Crystal & Case & Theory & Remark & Passivation reaction energy (negative if exothermic) exchanging atoms with black P and Si (Fermi level at mid-gap of Si0.75Ge0.25) [eV] \\
\hline
SiO$_2$ on Si$_{0.75}$Ge$_{0.25}$(110) pseudomorphic to Si & Si dangling bond (backed by three Si, a centre of the Pb family) with P in place of the Si near the interface, depth in Si$_{0.75}$Ge$_{0.25}$ = 1.0 Å, relative to interface 1 & r²SCAN & one site in one model; not checked against measurements & -1.50 \\